Computed values

optB88-vdW run on rhombohedral Ga2InBP4 (space group R3m) (remark: doubtful: it includes the strain energy of another functional's geometry) finished: formation energy = -0.1 eV per atom